Calculated properties

MACE-MPA-0 (machine-learned potential) predicts that monoclinic IrCo (space group C2/m, #12) has a formation energy of 0.03 eV per atom.

DFT-PBEsol predicts that tetragonal NiCuAl$_{2}$ (space group P4/mmm, #123) has a formation energy of -0.47 eV per atom.

SevenNet-l3i5 (machine-learned potential) gives rhombohedral NaLi$_{3}$Nb$_{4}$O$_{12}$ (space group R3, #146) a formation energy of -2.45 eV per atom.

DFT-PBE gives orthorhombic FeNiB$_{2}$ (space group Pmn2$_{1}$, #31) a formation energy of -0.33 eV per atom.